DFT results

Pt2RhS6 [C2/m] by r2SCAN+rVV10 → platinum 5d density of states at the Fermi energy per eV per platinum atom 0.15, rhodium 4d density of states at the Fermi energy per eV per rhodium atom 0.58, sulfur 3p density of states at the Fermi energy per eV per sulfur atom 0.37
SmCoGa5 [P4/mmm] by r2SCAN → samarium 5d density of states at the Fermi energy per eV per samarium atom 0.30, cobalt 3d density of states at the Fermi energy per eV per cobalt atom 0.51, gallium 4s density of states at the Fermi energy per eV per gallium atom 0.031, gallium 4p density of states at the Fermi energy per eV per gallium atom 0.16
Sc2ZrZn2 [P4/mbm] by r2SCAN → scandium 3d density of states at the Fermi energy per eV per scandium atom 0.86, zirconium 4d density of states at the Fermi energy per eV per zirconium atom 1.28, zinc 3d density of states at the Fermi energy per eV per zinc atom 0.014
Ta2WFe [P4/mmm] by r2SCAN → tantalum 5d density of states at the Fermi energy per eV per tantalum atom 0.48, tungsten 5d density of states at the Fermi energy per eV per tungsten atom 0.55, iron 3d density of states at the Fermi energy per eV per iron atom 0.56
Ni12AlAs3 [P4/mmm] by r2SCAN → nickel 3d density of states at the Fermi energy per eV per nickel atom 0.66, aluminum 3p density of states at the Fermi energy per eV per aluminum atom 0.10, arsenic 4s density of states at the Fermi energy per eV per arsenic atom 0.034, arsenic 4p density of states at the Fermi energy per eV per arsenic atom 0.43
Sr8Ag2P [C2/m] by r2SCAN+rVV10 → strontium 4d density of states at the Fermi energy per eV per strontium atom 0.60, silver 4d density of states at the Fermi energy per eV per silver atom 0.016, phosphorus 3p density of states at the Fermi energy per eV per phosphorus atom 0.19
ZrPtAu [Cmcm] by r2SCAN → zirconium 4d density of states at the Fermi energy per eV per zirconium atom 0.51, platinum 5d density of states at the Fermi energy per eV per platinum atom 0.099, gold 5d density of states at the Fermi energy per eV per gold atom 0.037
Ag3Te2S [Cmcm] by r2SCAN+rVV10 → silver 4d density of states at the Fermi energy per eV per silver atom 0.11, tellurium 5s density of states at the Fermi energy per eV per tellurium atom 0.006, tellurium 5p density of states at the Fermi energy per eV per tellurium atom 0.48, sulfur 3p density of states at the Fermi energy per eV per sulfur atom 0.32